| Crystal | Symmetry | System | Theory | Remark | Result |
|---|---|---|---|---|---|
| bare (0001)-oriented ruthenium surface | - | O atom (bonded to Ru, and to 3 Ru of the surface) of intact adsorbed RuO4, coverage 0.99 per nm² | RPBE ΔSCF on r2SCAN+rVV10 geometries | its lab check passed, but had no case like this; partly dissociated, with a bond stretched by over 18%; at best metastable, as a reacted form is lower | O 1s binding energy (referenced to the Fermi level, calibrated to one measured line) 530.49 eV |
| clean NiAl(110) surface | - | intact adsorbed CH3, coverage 1.08 per nm² | r2SCAN on r2SCAN+rVV10 geometries | - | work function after adsorption 4.42 eV |
| Al-doped rutile TiO<sub>2</sub> with 2 Al replacing Ti and 1 O vacancy per 16 formula units | - | lowest arrangement found, (110) film strained 50% of the way to the lattice of SnO2, space group Cm, the ideal rutile cell's axes a ≤ b | DFT-PBEsol | the same calculation in PBEsol on the r2SCAN+rVV10 structure missed its lab check; the rutile cell can't hold a distortion that may lower it; for one orientation of the dopants | optical dielectric constant along the a axis 6.09; ε<sub>∞</sub> (E ∥ b) 6.09; ε<sub>∞</sub> (E ∥ c) 6.90 |
| reaction Ru(CO)<sub>4</sub>(PH<sub>3</sub>)(g) → Ru(CO)<sub>3</sub>(PH<sub>3</sub>)(g) + CO(g) | - | - | B2GP-PLYP-D3(BJ)//ωB97X-D3(BJ) | not checked against measurements | BDE(0 K) 1.44 eV |
| free-standing (0001) film of 4 cation layers cut from hexagonal (P-3m1) La2O3 | - | indexed on a 3.9 × 3.9 × 6.1 Å cell, 2×2 cell, with 5 H2O taken up on each face per 53 Å² cell | r2SCAN+rVV10 | not checked against measurements; the film left that phase as it relaxed, and what it became depends on the search; the phase may yet survive in DFT | mean cation q<sub>Bader</sub> (cation layer 1 from the surface, two-face average) 2.17 e; mean cation q<sub>Bader</sub> (cation layer 2 from the surface, two-face average) 2.11 e |
| bare amorphous InGaZnO<sub>4</sub> substrate | - | C atom (bonded to H, 2 C and Zr; one of 5 alike) of intact adsorbed ZrCp(NMe2)3, coverage 0.86 per nm² | HSE06 ΔSCF on r2SCAN+rVV10 geometries | not checked against measurements; one small patch, and a learned potential made the glass; at best metastable, as a reacted form is lower | core-level C 1s binding-energy shift (relative to C bonded to H, 2 C and Zr in gaseous ZrCp(NMe2)3) 0.95 eV |
| a free-standing (101) film of 8 cation layers cut from polar orthorhombic (Pca21) Hf0.5Zr0.5O2 | - | polar axis c, Hf and Zr in alternate planes, with 1 × (OH⁻ added on the positive face and H⁺ added on the negative face) per 37 Å² cell | LDA on r2SCAN+rVV10 geometries | not checked against measurements | surface formation energy (mean of both faces, relative to the crystal and free H2O at 0 K) 1.36 J m-2; excess energy over the bulk monoclinic (P21/c) polymorph and free H<sub>2</sub>O molecules at 0 K 432.5 meV per cation; ΔE<sub>bulk</sub> of the parent phase relative to the m-phase (P21/c) 43.3 meV per cation; E<sub>ads</sub> per charge pair put on the faces of the bare film by taking up H<sub>2</sub>O (negative if favourable) -3.217 eV |
| gas-phase reaction [Li(OtBu)]2 → 2 Li(OtBu) | - | - | r2SCAN-D4//PBE0-D3(BJ) | not checked against measurements | heat of dissociation at 298 K 236.5 kJ/mol |
| WSi2 | I4/mmm | Ni migration by the vacancy mechanism, on Si's site, paired with a vacancy of Si | DFT-r2SCAN | this method missed its lab check; may not be converged with the cell's size; a lower, disordered structure isn't counted | activation energy for diffusion with a frozen-in vacancy concentration 0.91 eV |
| reactant complex of the gas-phase oxidative addition Ru(chd)(CO)2 + HI → RuH(chd)I(CO)2 | - | singlet; chd: 1,3-cyclohexadiene | PBE0-D3(BJ)//ωB97X-D3(BJ) | not checked against measurements | relative enthalpy at 298 K (vs. separated reactants) -67.2 kJ/mol |
| baddeleyite-type hafnium oxide | - | C<sub>O</sub>–H<sub>i</sub>, charge +3, on the O site with 3 Hf at 2.04 to 2.14 Å, atom: O with 1 C at 1.46 Å and 3 Hf at 2.20 to 2.32 Å, 1.5 Å from the defect | DFT-r2SCAN | - | QTAIM atomic charge of O in the ground state -1.24 e; change in O Bader charge relative to the perfect crystal 0.11 e |
| amorphous Ir80Si20 | - | melt-quenched | LDA on PBEsol geometries | a learned potential made the glass | density of states at the Fermi level 0.83 states/(eV atom) |
| pre-reactive complex for the protonolysis reaction NbI<sub>5</sub> + CH<sub>3</sub>OH → Nb(CH<sub>3</sub>O)I<sub>4</sub> + HI in the gas phase | - | singlet | ωB97X-D3(BJ) | - | distance between the Nb and I atoms whose bond is broken in the reaction 2.70 Å; Mayer bond order (MBO) of the Nb–I bond cleaved during the reaction 1.14; distance between the H and O atoms whose bond is broken in the reaction 0.97 Å; Mayer bond order (MBO) of the H–O bond cleaved during the reaction 0.91; distance between the Nb and O atoms that become bonded in the reaction 2.35 Å; niobium-oxygen bond order from Mayer analysis for the bond that the reaction forms 0.29 |
| (111) surface of silver carrying 0.9 Cl per nm² on the terrace | - | etch step *AgCl + *Cl → AgCl2(g) (the Ag is an adatom, and takes Cl from the terrace), 1.15 nm² cell | RPBE//r2SCAN+rVV10 | not checked against measurements; the open-shell product is less sure; the saddle may be that of another motion | largest cumulative energy rise from any state to a later one on the reaction and desorption pathway 1.88 eV |
| the (210) twin boundary in MnP-type NiSi | - | - | PBEsol + Landauer transport | the same calculation in r2SCAN missed its lab check on pure metals' clean boundaries | areal resistance 1.17 fΩ m²; average probability of electron reflection 42.2 %; Landauer conductance per unit cross-sectional area 0.3592 ×10¹⁵ S/m² |
| solid Sn(tBu)Cl3 | - | molecular crystal, space group P21/m, 2 formula units per primitive cell | rev-vdW-DF2 | this method missed its lab check on differences between like compounds | ΔZPVE (solid → vapor) -1.6 kJ/mol |
| the gas-phase ligand exchange TaI5 + SiH3N(CH3)2 → Ta(N(CH3)2)I4 + SiH3I | - | - | transition-state theory with Eckart tunneling on PW6B95-D3(BJ)//ωB97X-D3(BJ) | not checked against measurements | log₁₀ of the rate coefficient in cm³ molecule⁻¹ s⁻¹ at 100 °C in the high-pressure limit -20.4; log₁₀ of the rate coefficient in cm³ molecule⁻¹ s⁻¹ at 200 °C in the high-pressure limit -19.6; log₁₀ of the rate coefficient in cm³ molecule⁻¹ s⁻¹ at 300 °C in the high-pressure limit -19.0; log₁₀ of the rate coefficient in cm³ molecule⁻¹ s⁻¹ at 400 °C in the high-pressure limit -18.6 |
| sphalerite-type Al<sub>0.83</sub>Sc<sub>0.17</sub>N in which compensating vacancies account for 4.17% of the cation positions and 4.17% of the N positions | - | stress-free, one quasi-random Al38Sc8N46 cell | DFT-r2SCAN | not checked against measurements | energy referenced to the wurtzite polymorph 70.5 meV per formula unit |
| planar-constrained hexagonal h-AlN doped with Hf on 18.8% of cation sites and charge-balanced by 6.25% cation vacancies | - | stress-free, one quasi-random Al36Hf9N48 cell | DFT-r2SCAN | the same calculation in HSE06 missed its lab check | calculated band gap (counting any defect levels) 2.36 eV |
| amorphous Al<sub>2</sub>O<sub>3</sub> film surface with an areal OH density of 7.2/nm² | - | 3-hexyne adsorbed, 1.11 nm² cell, gas at 10 Pa | transition-state theory on ωB97M-V//r2SCAN+rVV10 | not checked against measurements; includes a surface proton's move; one patch of a glass that a learned potential made; the slab has a lower form | log10 of the equilibrium fractional coverage of the molecular (non-dissociated) precursor state at 250 °C, ignoring its reactions -5.5 |
| the gas-phase dissociation MoCl3(NMe2) → MoCl3 + NMe2 | - | - | r2SCAN-D4//ωB97X-D3(BJ) | not checked against measurements | BDE(0 K) 2.86 eV |
| the aqueous conversion of [Sn(C6H5N3)(OH)(H2O)2]⁺ (distorted seesaw, singlet, ligand bound by 1 ring N, protonated at ring N) to [Sn(C6H4N3)(H2O)3]⁺ (seesaw, singlet, ligand bound by 1 ring N) | - | balanced by liquid water; ligand, in any protonation state: benzotriazole | r2SCAN-D4/SMD//B3LYP-D4 with no outer waters | not checked against measurements | Gibbs energy change under standard-state conditions at 25 °C 2.1 kJ/mol |
| the gas-phase ion-pair formation e⁻ + CH2(SiMe3)2 → (CH3)3SiCHSi(CH3)3⁺ (rearranged) + H⁻ + e⁻ | - | parent molecule: bis(trimethylsilyl)methane | PBE0-D3(BJ)//ωB97X-D3(BJ) | not checked against measurements | thermochemical threshold at 0 K 9.40 eV |
| gas-phase reaction HfI4 + cyclo[CH2SiH2CH2SiH2] → Hf(CH2SiH2CH2SiH2I)I3 | - | second reactant: a molecular model of a carbosilane ring of two Si; surface modeled: a low-k organosilicate | transition-state theory with Eckart tunneling on PBE0-D3(BJ)//ωB97X-D3(BJ) | not checked against measurements; another of the model's groups binds in the highest saddle, which may lie too low | log₁₀ of the rate coefficient in cm³ molecule⁻¹ s⁻¹ at 100 °C in the high-pressure limit -26.4; log₁₀ of the rate coefficient in cm³ molecule⁻¹ s⁻¹ at 200 °C in the high-pressure limit -24.1; log₁₀ of the rate coefficient in cm³ molecule⁻¹ s⁻¹ at 300 °C in the high-pressure limit -22.5; log₁₀ of the rate coefficient in cm³ molecule⁻¹ s⁻¹ at 400 °C in the high-pressure limit -21.4 |